{"compound": "rutile GeO2", "space_group": "P42/mnm, no. 136", "system": "interstitial Cl (Cl_{i}) diffusion, 1+ charge state", "method": "r2SCAN", "ΔE_m ([0 0 1] direction) [eV]": 0.83, "migration barrier ΔE_m in all three dimensions (upper limit) [eV]": 1.27}
{"compound": "ZnSe", "system": "P migration by the interstitial mechanism, zinc-blende, charge -1", "method": "HSE06", "remark": "this method missed its lab check", "migration energy E_m for 3D transport [eV]": 0.78}
{"compound": "Al1 N1", "system": "Al vacancy (Va_{Al}) diffusion, 3- charge state", "method": "CCSD(T) embedded in RPA+", "remark": "not checked against measurements", "E_m (shortest jump, 3.07 Å) [eV]": 2.51}
{"compound": "rutile SnO2", "system": "vacancy-assisted diffusion of substitutional Si on Sn sites, 4- charge state", "method": "RPA+ on HSE06's orbitals", "remark": "r2SCAN's value in the smaller cell, where this and the later corrections are taken, differs from the larger cell's by 0.28 eV; this method missed its lab check", "barrier height for migration in the [0 0 1] direction [eV]": 2.19}
{"compound": "Ga1 P1", "system": "interstitial S (S_{i}) diffusion, neutral charge state", "method": "r2SCAN", "migration energy E_m for 3D transport [eV]": 0.86}
{"compound": "GaAs", "system": "Hf migration by the interstitial mechanism, zinc-blende, charge +1, unpaired electrons: 3", "method": "HSE06", "remark": "The search reached its limit of time before it had tried every likely hop, so a lower path is likelier than usual; If the spin changes on the way, to 1 unpaired electrons, the barrier in r2SCAN could be as low as 0.88 eV", "migration energy E_m for 3D transport [eV]": 1.87}
{"compound": "Br2 O3 Te1 Zn2", "space_group": "Pccn, no. 56", "system": "interstitial Zn (Zn_{i}) diffusion, ion charge: 2, path: the easiest", "method": "r2SCAN+rVV10 on a learned potential's paths", "migration barrier [eV]": 0.72}
{"compound": "bixbyite In2O3", "system": "interstitial Au (Au_{i}) diffusion, 1+ charge state", "method": "r2SCAN", "remark": "this method missed its lab check", "migration energy E_m for 3D transport [eV]": 0.99}
{"compound": "CoSi2", "space_group": "Fm-3m", "system": "Ru migration by the vacancy mechanism, fluorite-type, on Co's site, paired with a vacancy of Co", "method": "r2SCAN", "migration barrier for 3D percolation [eV]": 2.38, "energy of the highest saddle point for an impurity jump [eV]": 2.38}
{"compound": "Si", "system": "vacancy-assisted diffusion of substitutional N on Si sites, neutral charge state, unpaired electrons: 1", "method": "CCSD(T) embedded in RPA+", "remark": "The program warned of excitonic_instability at the lowest form or on the highest hop, so an electronic state may not be the lowest; The program warned of gap_may_close and lost_moment; The region's orbitals weren't clearly set apart from the rest in both structures, so the two regions may not be alike; this method missed its lab check", "migration energy E_m for 3D transport [eV]": 3.54}
{"compound": "Ga1 N1", "system": "vacancy-assisted diffusion of substitutional Zn on Ga sites, 4- charge state", "method": "r2SCAN", "remark": "The guest and the vacancy have formal charges of one sign, so they may repel, and be kept together only by the definition", "migration barrier within the (0 0 1) plane [eV]": 2.21, "energy of the highest saddle point for an impurity jump [eV]": 1.78, "migration barrier ΔE_m in all three dimensions (upper limit) [eV]": 2.49}
{"compound": "bixbyite Sc2O3", "system": "interstitial Cu (Cu_{i}) diffusion, 1+ charge state", "method": "RPA+ on r2SCAN's orbitals", "remark": "this method missed its lab check", "migration energy E_m for 3D transport [eV]": 0.17}